The (110) surface of rock salt SrS (film 10.6 angstroms in thickness) was studied in GGA-PBEsol, where its calculated Eg equals 1.9 eV. In the lab, bulk SrS (face-centred cubic, Fm-3m) shows a band gap of 4.3 eV.

The (010) surface of Sc2MnRh3 (space group Cmmm) (film 19.7 angstroms in thickness) was studied in HSE, where its calculated Eg equals 0.0 eV.

Within GGA-PBEsol, CrN (space group I4/m) is found to have a calculated Eg of 0.0 eV.

Within PBEsol+DMFT, a (010) thin film of Mn2GeO4 (thickness ~14 Å, Mg replacing the outermost Mn atoms) is found to have a calculated Eg of 3.2 eV.

Ca2Mg2CuSe5 (space group Imm2) was studied in HSE, where its calculated Eg equals 0.0 eV.

The (10-11) surface of Ta7Cr6 (space group R-3m) (8.4 Å film) was studied in HSE, where its calculated Eg equals 0.0 eV.

Within HSE, TaWNb2Si4P4 (space group I4mm) is found to have a calculated Eg of 0.0 eV.

Within r2SCAN+SOC, Sc3Pt2In (space group P4/mmm) is found to have a calculated Eg of 0.0 eV.

Within r2SCAN+rVV10, Ir3Co4 (space group I4/mmm) is found to have a calculated Eg of 0.0 eV.

Ta2MoAl8Ni (space group P3m1) was studied in HSE, where its calculated Eg equals 0.0 eV.

Within HSE, a (010) thin film of Mn2Ir (thickness ~7 Å, Co replacing the outermost Ir atoms) is found to have a calculated Eg of 0.0 eV.

MgHg2Se3 (space group Cm) was studied in LC-ωPBE, where its calculated Eg equals 5.5 eV.